formula & space group & case & functional & remark & result \\
\hline
TiMoS$_4$ & P$\bar{6}$m2, #187 & substitutional As on the S site (next to 3 Mo), sublattice concentration 1/16 & LDA & doubtful: it includes the strain energy of another functional's geometry & substitution energy 1.9 eV \\
Si$_2$CN$_4$ & Aea2, #41 & neutral N vacancy (3-fold site), 28-atom supercell, referenced to the pure elements & GGA-PBE & - & defect formation energy 5.0 eV \\
Al$_2$Ge$_2$O$_7$ & C2/c, #15 & (001) slab, t$_{film}$ = 9.1 Å & GGA-PBEsol & - & surface energy γ 1.2 J m⁻² \\
ordered Sb$_2$Se$_{1.5}$Te$_{1.5}$ & C2/m, #12 & nanosheet, 2-layer & r²SCAN+D3(BJ) & - & average nearest-neighbor distance ⟨d$_{NN}$⟩ 2.884 Å; thickness between the outermost atoms 17.31 Å; average spacing between adjacent layers 10.07 Å \\
TiS2 & P-3m1 & sheet, 5 layers & r²SCAN & - & density of states within about 0.2 eV of the Fermi energy 0.084 states/eV per atom \\
Hf$_4$Zr$_4$SiCN$_6$ & P2/m, #10 & - & GGA-PBE & doubtful: the cell and its end members may not have kept one structure & Hf$_2$Zr$_2$CN$_3$–Hf$_2$Zr$_2$SiN$_3$ mixing energy (R$\bar{3}$m endmembers as reference) 108.5 meV per atom \\
ordered Sn$_{0.5}$Ge$_{0.25}$Si$_{0.25}$ & P3m1, #156 & neutral Ge antisite on the Si site (next to 1 Ge and 3 Sn), 32-atom supercell, referenced to the pure elements & LDA & doubtful: it includes the strain energy of another functional's geometry & defect formation energy -0.2 eV \\
YScGa$_4$N$_6$ & Cm, #8 & - & GGA-PBE & - & G$_{Hill}$ 63.09 GPa; VRH-averaged elastic modulus E 166.1 GPa \\